{"compound": "MnP-type nickel germanide", "system": "Au at infinite dilution", "method": "DFT-r2SCAN", "E_sol(Au_Ge) [eV]": 0.83, "heat of solution of gold on the germanium sublattice at the solubility limit [eV]": 0.83, "volume change per Au atom substituting for Ge [Å3]": 3.5, "solute–vacancy binding energy of Au substituting for Ge [eV]": 0.39}